{"compound": "a free-standing (011) film of 8 cation layers cut from monoclinic (P21/c) HfO2", "system": "with 2 H2O taken up on each face per 37 Å² cell", "method": "r2SCAN+rVV10", "remark": "not checked against measurements", "interlayer spacing between cation layers 1 and 2 (numbered from the surface, averaged over both faces) [Å]": 1.538, "interlayer spacing between cation layers 2 and 3 (numbered from the surface, averaged over both faces) [Å]": 2.121, "interlayer spacing between cation layers 3 and 4 (numbered from the surface, averaged over both faces) [Å]": 1.546, "interlayer spacing between cation layers 4 and 5 (numbered from the surface, averaged over both faces) [Å]": 2.137}